Computed values

According to r2SCAN, Pd6Ni2Mn (C2/m) has a shear modulus of 65.3 GPa, a Young's modulus of 173 GPa, a Poisson ratio of 0.33, a density of 10.6 g/cm³, a hydrostatic bulk modulus of 167 GPa and a universal anisotropy index of 1.1.
At the r2SCAN shifted to the HSE06 gap level, lanthanum orthotellurate (La2TeO6) (P2_12_12_1) shows a refractive index at long wavelengths of 1.91, an electronic permittivity of 3.64, a refractive index at 589 nm of 1.94, a birefringence at long wavelengths of 0.018, a birefringence at 589 nm of 0.018 and a Abbe number of 44.